Calculated properties

Ti3RuCd2 [P4/mmm]; PET-OMat-S (machine-learned potential); bulk modulus K 112 GPa
V2TaSi2 [P4/mbm]; PBEsol; bulk modulus K 206 GPa